At the DFT-r2SCAN level, neodymium thulium sulfide (NdTm₃S₆) [P2₁/m, no. 11] shows a shear modulus G of 39 GPa and a Young's modulus (Y) of 102 GPa.
According to DFT-HSE06, potassium silver bismuth oxide (KAgBi₂O₄) [C2, no. 5] has a calculated band gap Eg of 2.13 eV.
According to DFT-r2SCAN, a (110)-oriented Ga₂MgSiN₄ surface [Pmn2₁, no. 31] (remark: about 0.7 eV more on a face of like energy) has an ionisation energy I at the semilocal level of 5.51 eV and an electron affinity Eea calculated with a semilocal XC functional of 1.91 eV.
At the r2SCAN+rVV10 level, C₅H₄O₃N₂S₂ [P-1, no. 2] shows a compression modulus of 23 GPa.
At the DFT-r2SCAN level, a (211)-oriented C15 Ir₂Nd surface shows a surface energy γ of 1.99 J/m2.
At the DFT-r2SCAN level, a (100) slab of iron cobalt silicide (FeCoSi₂) [P2₁, no. 4] shows a surface energy γ of 2.22 J/m2.
According to r2SCAN+U, a (011)-oriented monoclinic FeAsO₄ surface [P2₁/c, no. 14] has a VBM depth below vacuum of 7.56 eV.
At the DFT-HSE06 level, Aurivillius-phase Ti₄Bi₄SrO₁₅ [Cmc2₁, no. 36] shows a calculated band gap Eg of 4.09 eV.